- initially bare NbN(100) with 10.3 N per 100 Å² replaced by O, removal of one surface atom as NbO2(g), A = 0.78 nm² per surface cell: r2SCAN+rVV10 (remark: not checked against measurements; a rebuilt layer, which a real surface needn't reach; an upper bound) removal energy (at the easiest site found, with any ligands taken from the surface) 6.59 eV
- single cobalt adatom at the B-type step edge, with its triangular microfacet, on magnesium (0001): PBEsol (remark: the adatom is metastable, as it's lower once it enters or rearranges the surface) energy at the step's foot relative to the terrace -1.007 eV
- SiH2Cl2 on the clean diamond(100)-(2×1) surface with symmetric dimers, coverage 0.99 per nm², reacted: split into SiHCl2 (on C) and H (on C), 1 Si-H bond opened: RPBE-D3//r2SCAN+rVV10 (remark: the same calculation in r2SCAN+rVV10 missed its lab check; other products may be lower) reactive adsorption energy from the gas (negative if exothermic) -3.77 eV
- a-Ga-Zn-O (cation ratio Ga:Zn = 5:1), O atom (bonded to 2 Ga and 1 Zn; 3.31 Å from the defect) at an O vacancy (charge 0; the missing O was bonded to 3 Ga; nearest metals Ga at 1.6 Å, Ga at 1.7 Å, Ga at 2.1 Å, Zn at 2.8 Å and Ga at 3.0 Å): r2SCAN (remark: not checked against measurements; a learned potential made the glass; with the core hole its sign may differ) initial-state O 1s binding-energy shift (relative to its element's mean in the defect-free film) -0.39 eV, initial-state O 1s binding-energy shift (relative to the same atom without the defect) -0.19 eV